Q: What does DFT-LDA give for the (100) surface of V2In [I4/mmm] (7.9 Å film)?
A: The electronic density of states near the Fermi level (within about 0.2 eV) is 1.239 states/eV per atom.

Q: What does TASK give for a (010)-oriented Mg3Ga2Al surface [Ibam] (7.1 Å film)?
A: The electronic density of states near the Fermi level (within about 0.2 eV) is 0.244 states/eV per atom.

Task: estimate the hybrid DFT (HSE06) result for a (100) film of Ta2WMn (about 9 Å thick ({110} on the underlying cubic axes), with Re for the outermost Mn).
Answer: electronic density of states near the Fermi level (within about 0.2 eV) 0.530 states/eV per atom

Task: estimate the DFT (PBEsol) result for a (11-20)-oriented TaCrAlC surface [P-6m2] (7.4 Å film) (remark: doubtful).
Answer: electronic density of states near the Fermi level (within about 0.2 eV) 0.671 states/eV per atom, spin polarisation in the vicinity of the Fermi level 0.44 % and largest on-site spin moment 1.567 μB

Task: estimate the DFT (PBEsol) result for the (110) surface of Ti2NbIn [P4/mmm] (9.4 Å film).
Answer: electronic density of states near the Fermi level (within about 0.2 eV) 1.314 states/eV per atom

Task: estimate the HISS result for a (110)-oriented AgZn2Ga surface [P4/mmm] (7.2 Å film).
Answer: electronic density of states near the Fermi level (within about 0.2 eV) 0.253 states/eV per atom

Task: estimate the hybrid DFT (HSE06) result for YRuZn2 [I4/mmm].
Answer: electronic density of states near the Fermi level (within about 0.2 eV) 0.285 states/eV per atom and average electron speed at the Fermi level 7.698 10⁵ m/s

Q: What does SOGGA give for a (001)-oriented NbAu2 surface [Cmcm] (9.6 Å film) (remark: doubtful: the cells may differ in a second way, such as a distortion that only some of them made, so their differences needn't come from the stated change)?
A: The electronic density of states near the Fermi level (within about 0.2 eV) is 0.521 states/eV per atom.